hexagonal strontium iridium silicide Sr₂Ir₁₂Si₇ (space group No. 174) / r2SCAN meta-GGA / imaginary part of the interband dielectric function at 0.5 eV 65 / imaginary part of the interband dielectric function at 0.75 eV 38 / imaginary part of the interband dielectric function at 1 eV 29 / imaginary part of the interband dielectric function at 1.25 eV 32 / imaginary part of the interband dielectric function at 1.5 eV 33 / imaginary part of the interband dielectric function at 2 eV 21
hexagonal Sc-Zr-In compound ScZrIn (space group No. 194) / r2SCAN meta-GGA / imaginary part of the interband dielectric function at 0.5 eV 37 / imaginary part of the interband dielectric function at 0.75 eV 43 / imaginary part of the interband dielectric function at 1 eV 42 / imaginary part of the interband dielectric function at 1.25 eV 25 / imaginary part of the interband dielectric function at 1.5 eV 23 / imaginary part of the interband dielectric function at 2 eV 16
tetragonal Sr-Cu-Au-Al compound Sr₂CuAu₄Al₃ (space group No. 115) / r2SCAN meta-GGA / imaginary part of the interband dielectric function at 0.5 eV 87 / imaginary part of the interband dielectric function at 0.75 eV 52 / imaginary part of the interband dielectric function at 1 eV 39 / imaginary part of the interband dielectric function at 1.25 eV 29 / imaginary part of the interband dielectric function at 1.5 eV 24 / imaginary part of the interband dielectric function at 2 eV 13
Ba2PtAu3Sb4 (space group P-4m2) / r2SCAN+rVV10 / imaginary part of the interband dielectric function at 0.5 eV 83 / imaginary part of the interband dielectric function at 0.75 eV 47 / imaginary part of the interband dielectric function at 1 eV 27 / imaginary part of the interband dielectric function at 1.25 eV 12 / imaginary part of the interband dielectric function at 1.5 eV 10 / imaginary part of the interband dielectric function at 2 eV 15
orthorhombic Ca-Mg-Au compound Ca₂Mg₃Au₉ (space group No. 21) / r2SCAN meta-GGA / imaginary part of the interband dielectric function at 3 eV 6.4 / imaginary part of the interband dielectric function at 5 eV 4.8
hexagonal TiHfCSb (space group No. 186) / r2SCAN meta-GGA / imaginary part of the interband dielectric function at 3 eV 13 / imaginary part of the interband dielectric function at 5 eV 11
orthorhombic V-Fe-Pt compound V₃Fe₂Pt₃ (space group No. 71) / r2SCAN meta-GGA / imaginary part of the interband dielectric function at 3 eV 24 / imaginary part of the interband dielectric function at 5 eV 8.7
Sc2Pt2Ga (space group Immm) / r2SCAN meta-GGA / imaginary part of the interband dielectric function at 3 eV 11 / imaginary part of the interband dielectric function at 5 eV 8.5